Cu2SnO4 (space group I-42m) by SevenNet-l3i5 (machine-learned potential) (remark: doubtful: it relaxed to a cell whose proportions differ from the given one's by over 8%) => bulk modulus 60 GPa
HfSiC2 (space group R3m) by DFT (PBEsol) (remark: doubtful) => mean electron mass 0.47 m_e
PtPd2NiSi2 (space group P-4m2) by PET-OMat-S (machine-learned potential) (remark: without LO-TO splitting) => top optical phonon 358 cm-1
ordered AlP0.2Sb0.8 (space group R3m) by rSCAN => calculated smallest direct gap 0.521 eV
Cu (space group Fm-3m) by DFT (PBEsol) => density of states within about 0.2 eV of the Fermi level 0.299 states/eV per atom, mean Fermi velocity 10.85 10⁵ m/s
Li3Ti2Zn3 (space group P4mm), on the lattice of Li3Mn2Zn3 by DFT (PBE) => net moment 0.14 μB/atom
orthorhombic dicalcium silicide, -1% uniaxial strain along [010] by DFT (PBEsol) => lowest optical phonon at the zone centre (negative if imaginary) 94.94 cm⁻¹
Sr2ZrSnO6 (space group P4/mmm) by r2SCAN meta-GGA (remark: doubtful: it includes the strain energy of another functional's geometry) => energy of formation -3.07 eV/atom
BiSbSe2Te, two-dimensional structure, +2% biaxial strain in its plane by DFT (PBE) => calculated smallest direct gap 1.090 eV
Ti5Ge3 (space group P63/mcm), -1% biaxial strain in the (0001) plane by DFT (PBEsol) => density of states within about 0.4 eV of the Fermi level 0.731 states/eV per atom, energy relative to the unstrained cell 4.599 meV/atom, mean in-plane stress, positive in tension -3.904 GPa
TaReS2Te2 (space group P3m1), +1.5% biaxial strain in the (0001) plane by DFT (PBE) => calculated band gap 0.00 eV
YLuO3 (space group R3c), +1.5% uniaxial strain along [11-20] by PBE0 => calculated smallest direct gap 6.684 eV